DFT results

With PBEsol on HSE06 geometries, we obtain for a Fe substitutional on Al in α-aluminium oxide (charge +1, spin 1, about C1 symmetry, nucleus: Fe with 6 O at 1.84 to 1.92 Å, part of the defect and with the most spin) (remark: transition-metal guests' couplings missed their lab check; the orbital term is left out, and may be large) an isotropic ⁵⁷Fe hyperfine coupling a of -14.4 MHz and an axial ⁵⁷Fe hyperfine coupling b (A∥ = a + 2b) of 11.2 MHz. Calculations on a defect pair of a N monovacancy and a Fe substitutional on Ga in gallium(III) nitride (charge +2, spin 2, about Cs symmetry, nucleus: Fe with 3 N at 1.93 Å, part of the defect and with the most spin) with r2SCAN on HSE06 geometries (remark: transition-metal guests' couplings missed their lab check; the orbital term is left out, and may be large) yield an isotropic ⁵⁷Fe hyperfine coupling a of -9.06 MHz and an axial ⁵⁷Fe hyperfine coupling b (A∥ = a + 2b) of -2.83 MHz. Calculations on a defect pair of the Fe interstitial and substitutional In in elemental silicon (charge 0, spin 3/2, about C2v symmetry, nucleus: Fe with 9 Si at 2.42 to 2.81 Å and 1 In at 2.74 Å, part of the defect and with the most spin) with DD-PBE0 on HSE06 geometries (remark: transition-metal guests' couplings missed their lab check; the orbital term is left out, and may be large) yield an isotropic ⁵⁷Fe hyperfine coupling a of -11.8 MHz and an axial ⁵⁷Fe hyperfine coupling b (A∥ = a + 2b) of -1.95 MHz.